Relaxed structures from a DFT study of Cu on Al's site at the Al core of the 90° Shockley partial in AlAs (F-43m)

They can include metastable forms and reference structures, such as a clean host or a free molecule. Learned potentials proposed many of the starting structures, and made any amorphous part.

The defect in the dipole's cell (Al287As288Cu, charge +1, net moment 1 μB), relaxed in r2SCAN:
576
Lattice="19.6482 -19.728 0.0167 22.0094 19.728 -0.0284 0 0 16.0645" pbc="T T T"
As 20.45 -16.857 0.015
Al 22.747 -16.024 0.022
As 15.685 -13.565 0.013
As 22.64 -13.564 0.012
Al 18.013 -12.74 0.013
As 10.99 -10.276 0.024
As 17.982 -10.277 0.007
Al 20.304 -9.454 0.004
As 27.23 -6.994 -0.001
Al 29.539 -6.208 0.019
Al 8.636 -6.112 0.017
As 29.606 -3.741 0.014
As 8.572 -3.64 0.021
Al 3.835 -2.866 0.017
Al 1.129 0.416 0.021
As 35.48 2.828 0.01
As 7.662 2.893 0.002
Al 37.809 3.702 -0.011
As 30.648 6.112 0.038
As 16.716 6.158 -0.006
As 23.626 6.171 -0.006
Al 19.018 6.979 -0.008
Al 25.958 6.989 0.002
Al 32.988 6.963 0.005
As 12.158 9.443 -0.013
As 19.059 9.437 0.002
As 26.004 9.456 0
Al 14.463 10.228 0.024
Al 21.361 10.273 -0.006
Al 28.333 10.284 0.012
As 21.33 12.736 -0.009
As 28.321 12.756 -0.003
Al 16.728 13.486 -0.005
Al 23.639 13.564 -0.01
As 23.531 16.025 -0.02
Al 18.896 16.829 -0.022
As 3.474 -0.418 0.086
Al 8.113 0.448 0.099
Al 30.629 3.631 0.097
As 14.436 12.673 0.071
Al 31.925 -3.017 0.229
Cu 14.053 0.636 0.158
As 32.481 -0.609 0.744
Al 11.835 0.693 1.539
As 34.785 -0.617 1.75
As 12.251 -3.626 1.879
As 28.843 -0.471 1.936
Al 17.348 0.407 1.949
Al 24.349 0.427 1.927
As 16.989 -16.848 2.017
Al 19.304 -16.019 2.024
As 19.181 -13.563 2.019
As 26.072 -13.519 1.996
Al 14.482 -12.772 2.022
Al 21.491 -12.739 2.018
As 14.479 -10.29 2.015
As 21.455 -10.28 2.01
As 28.339 -10.266 1.997
Al 16.816 -9.459 2.016
Al 30.653 -9.51 2.007
Al 9.825 -9.417 2.035
Al 23.76 -9.448 2.01
As 30.645 -7.078 2.012
As 16.858 -6.989 2.015
As 23.789 -6.991 2.004
As 9.839 -6.925 2.026
Al 19.195 -6.168 2.008
Al 26.097 -6.181 2.002
Al 12.189 -6.103 1.962
As 5.059 -3.667 2.03
As 19.325 -3.705 2.007
As 26.194 -3.719 1.994
Al 35.157 -3.049 2.017
Al 14.662 -2.856 1.98
Al 21.662 -2.866 1.995
Al 28.5 -2.93 2.012
As 14.992 -0.434 2.002
As 21.995 -0.414 1.972
Al 39.342 0.429 1.975
As 4.246 2.867 2.007
As 17.699 2.856 1.975
As 24.675 2.876 1.984
As 10.994 2.969 1.951
Al 34.2 3.58 2.021
Al 20.019 3.691 1.984
Al 27.046 3.679 1.998
Al 6.501 3.764 1.978
Al 13.249 3.853 1.975
As 27.132 6.147 2.006
As 34.15 6.076 2.004
As 20.157 6.151 1.998
As 13.294 6.276 2.013
Al 8.715 7.025 1.96
Al 15.608 6.999 2.004
Al 22.47 6.993 2
Al 29.479 6.955 2.049
As 15.618 9.44 2.027
As 29.511 9.44 2.021
As 22.519 9.456 2.003
Al 17.914 10.256 2.01
Al 24.838 10.287 2.005
As 17.877 12.71 2.013
As 24.821 12.754 2
Al 20.167 13.548 2
Al 27.144 13.593 2.006
As 20.053 16.007 1.987
Al 22.342 16.848 1.986
As 22.019 19.304 1.995
Al 32.938 -6.303 2.121
Al 7.387 -2.792 2.06
Al 4.693 0.426 2.059
As 7.095 -0.337 2.184
As 31.762 2.782 2.153
As 32.895 -3.868 2.265
Al 31.075 0.412 2.473
As 11.819 -0.414 3.764
Al 11.194 -2.801 3.935
As 38.131 -0.426 3.923
Al 27.69 0.417 3.892
Al 35.749 0.415 3.888
As 20.459 -16.857 4.03
Al 22.759 -16.027 4.035
As 15.682 -13.574 4.025
As 22.637 -13.571 4.026
Al 18.01 -12.747 4.024
Al 24.931 -12.739 4.019
As 10.991 -10.287 4.036
As 17.984 -10.286 4.02
As 24.887 -10.288 4.016
Al 20.305 -9.461 4.018
Al 27.188 -9.488 4.008
Al 13.319 -9.423 4.018
As 20.345 -7 4.011
As 27.186 -7.049 4.011
As 13.343 -6.935 3.999
Al 29.501 -6.333 4.02
Al 22.659 -6.165 4.01
Al 15.701 -6.143 4.022
Al 8.687 -6.029 4.038
As 29.491 -3.914 4.003
As 36.293 -3.772 4.047
As 15.794 -3.675 4.022
As 22.783 -3.705 4.001
As 8.719 -3.51 4.046
Al 3.816 -2.873 4.028
Al 18.169 -2.867 4.005
Al 25.1 -2.878 3.998
As 3.5 -0.417 4.033
As 18.467 -0.412 3.993
As 25.386 -0.422 3.966
Al 1.162 0.42 4.008
Al 20.844 0.418 3.982
As 28.203 2.839 4.027
As 14.318 2.877 3.967
As 21.167 2.869 3.99
As 35.458 2.855 4.009
As 7.569 3.015 4.013
Al 16.615 3.694 3.994
Al 23.507 3.704 3.99
Al 37.803 3.694 3.989
Al 9.858 3.807 3.974
As 9.857 6.246 3.964
As 16.718 6.151 4.013
As 23.633 6.169 4.003
Al 12.149 7.045 4.011
Al 19.022 6.973 4.008
Al 25.966 6.995 4.01
Al 32.989 6.951 4.019
As 19.057 9.43 4.014
As 12.148 9.475 4.019
As 26.019 9.468 4.01
Al 14.468 10.214 4.043
Al 21.359 10.269 4.012
Al 28.351 10.31 4.022
As 21.326 12.73 4.008
As 28.363 12.799 4.01
Al 16.729 13.499 4.03
Al 23.633 13.559 4.005
As 23.518 16.018 3.995
Al 18.893 16.849 3.986
Al 14.092 0.409 4.077
Al 30.616 3.624 4.149
As 30.643 6.105 4.081
As 14.453 12.649 4.088
Al 31.703 -3.041 4.267
Al 8.05 0.62 4.298
As 31.184 -0.623 4.801
Al 10.369 0.649 5.393
As 28.869 -0.616 5.773
As 34.814 -0.482 5.928
Al 39.321 0.417 5.94
As 16.968 -16.858 6.027
Al 19.29 -16.031 6.035
As 19.172 -13.572 6.035
As 26.066 -13.519 6.045
Al 14.517 -12.735 6.034
Al 21.484 -12.749 6.034
As 14.496 -10.266 6.022
As 21.447 -10.289 6.028
As 28.339 -10.265 6.018
Al 16.831 -9.453 6.027
Al 23.751 -9.459 6.022
Al 30.646 -9.487 6.044
Al 9.829 -9.42 6.044
As 16.872 -6.99 6.018
As 23.775 -7.005 6.02
As 9.844 -6.926 6.041
Al 19.204 -6.167 6.016
Al 26.083 -6.21 6.02
Al 12.193 -6.092 6.024
As 26.156 -3.759 6.015
As 5.022 -3.705 6.03
As 19.332 -3.705 6.002
As 12.252 -3.6 6.026
Al 28.464 -3.036 6
Al 21.669 -2.866 6.007
Al 35.133 -2.946 6.036
Al 7.335 -2.825 6.038
As 21.986 -0.414 5.988
Al 17.393 0.416 6.047
Al 24.319 0.439 5.983
As 4.23 2.872 6.038
As 17.728 2.863 6.01
As 24.656 2.886 6.006
As 10.98 2.965 5.952
Al 20.048 3.694 6.007
Al 27.015 3.702 6.011
Al 6.493 3.763 6.043
Al 13.255 3.764 5.959
As 13.289 6.205 6
As 20.164 6.155 6.016
As 27.122 6.164 6.024
As 34.198 6.154 6.027
Al 8.713 7.021 5.983
Al 15.597 6.983 6.021
Al 22.479 6.988 6.014
As 15.612 9.426 6.049
As 22.518 9.45 6.018
As 29.508 9.456 6.036
Al 17.913 10.24 6.023
Al 24.837 10.274 6.019
As 17.885 12.691 6.026
As 24.808 12.737 6.013
Al 20.168 13.553 6.014
Al 27.128 13.565 6.013
As 20.052 16.016 5.997
Al 22.343 16.855 6.001
As 22.031 19.314 5.98
As 30.642 -7.052 6.051
Al 32.947 -6.295 6.107
Al 14.664 -2.842 6.056
Al 4.518 0.414 6.093
Al 34.278 3.691 6.052
Al 29.468 6.977 6.064
As 32.913 -3.855 6.194
As 6.807 -0.417 6.153
As 15.012 -0.388 6.176
As 31.942 2.832 6.172
Al 32.597 0.454 6.486
As 10.36 -0.392 7.712
As 25.536 -0.414 7.935
Al 27.925 0.423 7.906
Al 35.975 0.395 7.889
As 20.444 -16.859 8.048
As 15.686 -13.567 8.046
As 22.636 -13.564 8.044
Al 18.014 -12.744 8.046
Al 24.921 -12.697 8.038
As 17.984 -10.281 8.039
As 24.898 -10.249 8.033
Al 20.305 -9.456 8.036
Al 13.328 -9.445 8.034
Al 27.205 -9.446 8.024
As 13.371 -6.971 8.012
As 20.343 -6.992 8.029
As 27.229 -6.992 8.03
Al 15.723 -6.169 8.03
Al 22.66 -6.161 8.028
As 36.287 -3.795 8.024
As 15.854 -3.709 8.024
As 22.789 -3.695 8.018
As 29.605 -3.738 8.046
Al 3.829 -2.868 8.05
Al 18.215 -2.884 8.021
Al 25.11 -2.862 8.015
Al 10.871 -2.818 7.954
As 18.57 -0.437 8.007
As 38.284 -0.435 7.982
Al 20.89 0.421 8.002
As 35.48 2.828 8.043
As 7.637 2.885 8.027
As 21.184 2.873 8.017
As 28.23 2.861 7.999
As 14.352 3.035 8.016
Al 16.676 3.747 8.024
Al 23.515 3.714 8.018
Al 37.809 3.7 8.022
Al 9.874 3.798 7.952
As 9.854 6.232 7.989
As 16.739 6.19 8.032
As 23.63 6.172 8.027
Al 12.159 7.002 8.01
Al 19.043 6.996 8.027
Al 25.961 6.988 8.035
Al 32.988 6.962 8.037
As 12.156 9.437 8.02
As 19.065 9.449 8.035
As 26.002 9.453 8.032
Al 21.367 10.279 8.027
Al 28.33 10.277 8.045
As 21.33 12.74 8.024
As 28.311 12.746 8.03
Al 16.728 13.485 8.028
Al 23.639 13.564 8.022
As 23.526 16.024 8.012
Al 18.897 16.828 8.011
Al 22.74 -16.024 8.054
As 10.99 -10.277 8.056
Al 29.537 -6.205 8.051
Al 8.624 -6.131 8.052
As 8.542 -3.664 8.055
As 3.465 -0.42 8.123
Al 1.122 0.415 8.056
Al 8.001 0.425 8.108
Al 30.628 3.63 8.129
As 30.647 6.112 8.07
Al 14.461 10.225 8.057
As 14.435 12.67 8.104
Al 14.081 0.638 8.208
Al 31.925 -3.016 8.261
As 32.481 -0.609 8.777
Al 11.529 0.647 9.576
As 34.785 -0.618 9.783
As 12.263 -3.605 9.905
As 26.066 -13.524 10.029
As 14.48 -10.291 10.048
As 21.455 -10.28 10.044
As 28.335 -10.261 10.027
Al 16.818 -9.463 10.048
Al 30.649 -9.507 10.036
Al 23.759 -9.447 10.044
As 30.643 -7.076 10.043
As 16.863 -6.994 10.048
As 23.788 -6.989 10.037
Al 19.199 -6.171 10.039
Al 26.096 -6.18 10.035
Al 12.197 -6.093 9.992
As 19.335 -3.708 10.038
As 26.192 -3.717 10.026
Al 35.156 -3.049 10.049
Al 14.694 -2.854 10.011
Al 21.672 -2.864 10.026
Al 28.498 -2.927 10.044
As 28.839 -0.468 9.968
As 22.016 -0.413 10.003
Al 17.511 0.415 10.024
Al 24.364 0.429 9.957
Al 39.344 0.429 10.011
As 4.236 2.865 10.04
As 17.748 2.87 10.031
As 24.681 2.879 10.019
As 10.963 2.985 9.971
Al 20.06 3.704 10.03
Al 27.05 3.681 10.031
Al 6.49 3.758 10.011
Al 13.241 3.822 10.038
As 27.135 6.149 10.039
As 34.149 6.076 10.037
As 13.292 6.249 10.036
As 20.171 6.162 10.035
Al 8.705 7.031 9.991
Al 15.607 6.995 10.045
Al 22.482 6.999 10.036
As 22.523 9.461 10.037
Al 17.912 10.255 10.044
Al 24.841 10.289 10.039
As 17.875 12.709 10.046
As 24.82 12.754 10.034
Al 20.167 13.548 10.034
Al 27.142 13.591 10.04
As 20.053 16.007 10.021
Al 22.342 16.849 10.021
As 22.023 19.305 10.036
As 16.99 -16.849 10.051
Al 19.305 -16.02 10.059
As 19.182 -13.564 10.053
Al 14.482 -12.772 10.054
Al 21.492 -12.74 10.053
Al 9.829 -9.414 10.068
As 9.845 -6.92 10.058
As 5.051 -3.671 10.063
Al 7.376 -2.798 10.097
As 15.196 -0.427 10.08
Al 4.679 0.424 10.102
Al 34.199 3.58 10.054
Al 29.482 6.957 10.082
As 15.615 9.436 10.06
As 29.514 9.443 10.054
Al 32.937 -6.303 10.153
As 7.076 -0.344 10.234
As 31.761 2.782 10.185
As 32.895 -3.867 10.298
Al 31.073 0.413 10.505
As 11.854 -0.423 11.768
Al 27.691 0.418 11.927
Al 35.749 0.415 11.92
As 24.888 -10.289 12.049
Al 27.188 -9.487 12.042
Al 13.321 -9.418 12.049
As 20.345 -6.998 12.046
As 27.185 -7.048 12.044
As 13.347 -6.928 12.028
Al 22.659 -6.163 12.043
Al 15.705 -6.137 12.049
As 29.49 -3.913 12.035
As 22.783 -3.702 12.037
Al 18.187 -2.865 12.037
Al 25.1 -2.876 12.032
Al 11.202 -2.802 11.975
As 25.387 -0.419 12.004
As 38.131 -0.426 11.956
Al 20.896 0.419 12.032
As 14.322 2.878 12.008
As 21.184 2.873 12.039
As 35.458 2.856 12.042
As 7.562 3 12.042
Al 16.621 3.695 12.042
Al 23.518 3.709 12.031
Al 37.804 3.695 12.023
Al 9.834 3.825 12.006
As 16.72 6.152 12.048
As 23.639 6.173 12.039
As 9.852 6.259 11.991
Al 12.149 7.046 12.034
Al 19.024 6.975 12.043
Al 25.97 6.999 12.044
As 19.058 9.432 12.047
As 12.148 9.476 12.042
As 26.022 9.471 12.044
Al 21.36 10.271 12.045
As 21.327 12.732 12.041
As 28.367 12.802 12.042
Al 23.634 13.561 12.039
As 23.521 16.021 12.03
Al 18.893 16.849 12.019
As 20.463 -16.857 12.066
Al 22.763 -16.028 12.074
As 15.683 -13.573 12.058
As 22.639 -13.572 12.061
Al 18.011 -12.747 12.058
Al 24.932 -12.74 12.055
As 10.993 -10.283 12.069
As 17.984 -10.285 12.054
Al 20.305 -9.46 12.051
Al 29.5 -6.332 12.052
Al 8.692 -6.026 12.071
As 36.293 -3.772 12.079
As 15.809 -3.67 12.052
As 8.725 -3.506 12.075
Al 3.819 -2.871 12.065
As 3.513 -0.414 12.088
As 18.552 -0.42 12.065
Al 1.171 0.421 12.051
Al 14.139 0.408 12.119
As 28.204 2.841 12.062
As 30.645 6.107 12.115
Al 32.99 6.953 12.052
Al 14.467 10.215 12.075
Al 28.354 10.314 12.055
As 14.453 12.65 12.12
Al 16.729 13.5 12.063
Al 30.617 3.625 12.182
Al 31.702 -3.041 12.299
Al 8.089 0.61 12.336
As 31.183 -0.622 12.833
Al 10.426 0.642 13.431
As 28.869 -0.616 13.807
As 16.869 -6.984 14.05
As 26.155 -3.759 14.049
As 19.331 -3.704 14.044
Al 28.464 -3.036 14.033
Al 21.667 -2.866 14.045
As 34.813 -0.481 13.959
As 21.998 -0.416 14.048
Al 24.325 0.439 14.029
Al 39.321 0.418 13.973
As 24.66 2.886 14.046
As 10.973 2.981 13.958
Al 20.025 3.689 14.045
Al 27.018 3.703 14.047
Al 13.251 3.776 14.007
As 13.283 6.219 14.019
As 20.16 6.151 14.05
Al 8.719 7.02 14.022
Al 22.474 6.987 14.047
As 24.813 12.741 14.046
Al 20.169 13.553 14.047
Al 27.135 13.573 14.046
As 20.053 16.017 14.031
Al 22.345 16.855 14.035
As 22.03 19.314 14.015
As 16.97 -16.857 14.061
Al 19.292 -16.03 14.069
As 19.173 -13.571 14.069
As 26.073 -13.522 14.078
Al 14.517 -12.732 14.066
Al 21.485 -12.748 14.068
As 14.496 -10.263 14.054
As 21.447 -10.288 14.062
As 28.341 -10.265 14.052
Al 23.752 -9.458 14.055
Al 30.649 -9.489 14.073
Al 9.832 -9.412 14.077
Al 16.829 -9.447 14.059
As 30.643 -7.052 14.081
As 23.775 -7.004 14.053
As 9.852 -6.917 14.073
Al 32.947 -6.294 14.139
Al 19.202 -6.164 14.051
Al 26.083 -6.21 14.054
Al 12.201 -6.075 14.055
As 5.036 -3.696 14.064
As 12.282 -3.587 14.054
Al 35.133 -2.945 14.068
Al 7.353 -2.816 14.075
Al 14.694 -2.771 14.078
Al 4.563 0.417 14.14
Al 17.352 0.394 14.062
As 17.709 2.848 14.054
As 4.243 2.872 14.075
Al 34.278 3.692 14.085
Al 6.508 3.76 14.081
As 27.125 6.167 14.059
As 34.198 6.155 14.059
Al 15.59 6.984 14.056
Al 29.469 6.981 14.098
As 15.612 9.429 14.08
As 22.519 9.45 14.051
As 29.511 9.461 14.069
Al 17.913 10.241 14.057
Al 24.837 10.277 14.051
As 17.885 12.691 14.058
As 32.913 -3.854 14.226
As 6.869 -0.402 14.222
As 15 -0.346 14.234
As 31.943 2.833 14.205
Al 32.597 0.455 14.518
As 10.527 -0.336 15.778
Al 27.926 0.422 15.942
Al 35.973 0.396 15.92
As 13.37 -6.968 16.044
Al 25.109 -2.863 16.05
Al 10.911 -2.787 15.981
As 18.526 -0.43 16.046
As 25.539 -0.416 15.977
As 38.281 -0.435 16.012
Al 20.853 0.418 16.043
As 28.232 2.86 16.033
As 14.244 2.962 16.038
Al 16.559 3.701 16.041
Al 9.906 3.789 15.993
As 9.867 6.227 16.024
Al 12.168 7.008 16.04
Al 24.926 -12.697 16.069
As 24.901 -10.249 16.065
Al 13.327 -9.441 16.066
Al 27.209 -9.448 16.058
As 20.341 -6.991 16.064
Al 15.718 -6.154 16.061
Al 22.659 -6.161 16.062
As 36.287 -3.794 16.056
As 15.84 -3.698 16.056
As 22.787 -3.697 16.055
Al 18.196 -2.876 16.057
As 21.17 2.869 16.05
Al 23.503 3.712 16.051
